First-principles data

compound	symmetry	system	method	remark	result
AlPd2Cu	P4/mmm	-	DFT (r2SCAN)	-	atomic volume 13.6 Å3/atom
full-Heusler Co2MnGa	-	(001) biaxial strain, ε∥ = +3.6%, ε⊥ = 0	PBEsol+DMFT	-	maximum PM-phase persistent d-shell moment 3.377 μB; largest unscreened (instantaneous) d-shell local moment 3.574 μB
Ca2PbI6	P-31m	-	PET-OMat-S+D3(BJ) (machine-learned potential)	-	atomic volume 40.3 Å3/atom
C14H20MnN2S10	P-1	-	rVV10	without LO-TO splitting	highest phonon wavenumber at q = 0 (without LO–TO splitting) 3136 cm-1
TaIrCo4	F-43m	-	MVS	-	net magnetic moment μ 1.24 Bohr magnetons per atom
β-WB	Cmcm	(001) biaxial strain, ε∥ = +2.4%, ε⊥ = 0	DFT (r2SCAN)	-	mean NN distance 2.113 Å; minimum first-shell coordination distance d_min of W 2.354 Å; distance from tungsten to the furthest atom in its first coordination sphere 2.555 Å
BaSbTe2F	P21/c	-	r2SCAN+D3(BJ)	-	calculated density 5.557 g cm⁻³; mean NN distance 2.739 Å; lattice parameter a 15.58 Å; b-axis length 6.378 Å; c lattice constant 6.418 Å; β angle of the conventional unit cell 91.65 deg
InAlPSb	P3m1	-	DFT (r2SCAN)	-	direction-averaged hole mass mh (harmonic mean) 0.212 m_0; G_Hill 32.32 GPa; Young's modulus (Voigt–Reuss–Hill average) 82.39 GPa; elastic stiffness c11 108.3 GPa; elastic stiffness c12 41.55 GPa
CuFeBr2I2	P1	(010) in-plane biaxial strain of -1%	SCAN0	-	theoretical energy gap 2.91 eV
Ag3AuIn8	P422	-	HSE12	-	near-Fermi-level density of states (DOS, window half-width ≈ 0.4 eV) 0.301 states/eV per atom
BaCd2	Imma	-	rVV10	doubtful: it includes the strain energy of another functional's geometry	enthalpy of formation -0.38 eV atom⁻¹
MgMnCu4Zn2	P4/mmm	+3% biaxial strain in the (100) plane	DFT (r2SCAN)	-	atomic volume 13.7 Å3/atom